Computed values

formula & symmetry & method & result \\
\hline
Ni8Ge2As & C2/m & r²SCAN & ρλ product along the least favorable axis 18.3 ×10⁻¹⁶ Ω m² \\
Ti5Fe4Ag & P4/mmm & r²SCAN & ρλ product along the least favorable axis 229 ×10⁻¹⁶ Ω m² \\
HoGa3 & P63/mmc & r²SCAN & ρλ product along the least favorable axis 24.2 ×10⁻¹⁶ Ω m² \\
Y₃AlSi₃ & Cmcm, no. 63 & r²SCAN & ρλ product along the least favorable axis 30.1 ×10⁻¹⁶ Ω m² \\
Sc2V4Cu3C3 & C2/c & r²SCAN & ρλ product along the least favorable axis 20.0 ×10⁻¹⁶ Ω m² \\
Ag₅OF₅ & C2/m, no. 12 & r²SCAN & ρλ product along the least favorable axis 199 ×10⁻¹⁶ Ω m² \\
Ti6In2N & I4/mmm & r²SCAN & ρλ product along the least favorable axis 29.7 ×10⁻¹⁶ Ω m²; degree of transport spin polarisation -21 % \\
Pd₃Ga & Cmcm, no. 63 & r²SCAN & ρλ product along the least favorable axis 15.0 ×10⁻¹⁶ Ω m² \\
Sc2Mg5Zr & Amm2 & r²SCAN & ρλ product along the least favorable axis 38.1 ×10⁻¹⁶ Ω m² \\
CaPdZnSi₂ & I4̄m2, no. 119 & r²SCAN & ρλ product along the least favorable axis 16.3 ×10⁻¹⁶ Ω m² \\
Y₂ScZrBi₄ & P2/m, no. 10 & r2SCAN+rVV10 & ρλ product along the least favorable axis 28.6 ×10⁻¹⁶ Ω m² \\
Fe₃Sn₂ & Pnma, no. 62 & r²SCAN & ρλ product along the least favorable axis 21.5 ×10⁻¹⁶ Ω m²; degree of transport spin polarisation 76 % \\
La₂AgTe₄ & P2₁/m, no. 11 & r2SCAN+rVV10 & ρλ product along the least favorable axis 443 ×10⁻¹⁶ Ω m² \\
Ta₂NiPt & P4mm, no. 99 & r²SCAN & ρλ product along the least favorable axis 20.6 ×10⁻¹⁶ Ω m² \\
NbZn₃Al₃ & R3̄m, no. 166 & r²SCAN & ρλ product along the least favorable axis 21.1 ×10⁻¹⁶ Ω m² \\
Ba₁₂RhAu₆ & R3̄, no. 148 & r²SCAN & ρλ product along the least favorable axis 66.7 ×10⁻¹⁶ Ω m² \\
Ni₄Pt₃Zn & C2, no. 5 & r²SCAN & ρλ product along the least favorable axis 15.2 ×10⁻¹⁶ Ω m²; degree of transport spin polarisation 62 % \\
Hf2ZrC3 & Pnma & r²SCAN & ρλ product along the least favorable axis 32.1 ×10⁻¹⁶ Ω m² \\
Ti₉C₂O₄ & P3̄c1, no. 165 & r²SCAN & ρλ product along the least favorable axis 22.6 ×10⁻¹⁶ Ω m² \\
Sr₃Au₃Ga & C2/m, no. 12 & r²SCAN & ρλ product along the least favorable axis 45.4 ×10⁻¹⁶ Ω m² \\
La₂RhZnIn & P2₁/m, no. 11 & r²SCAN & ρλ product along the least favorable axis 35.5 ×10⁻¹⁶ Ω m² \\
Co₂AsTe₂ & P6₃/mmc, no. 194 & r2SCAN+rVV10 & ρλ product along the least favorable axis 39.2 ×10⁻¹⁶ Ω m² \\
AgCuPtO₄ & Imma, no. 74 & r2SCAN+U & ρλ product along the least favorable axis 89.5 ×10⁻¹⁶ Ω m²; degree of transport spin polarisation 98 % \\
ordered Ag₇Sn₀.₅Ge₀.₅ & Amm2, no. 38 & r²SCAN & ρλ product along the least favorable axis 15.2 ×10⁻¹⁶ Ω m² \\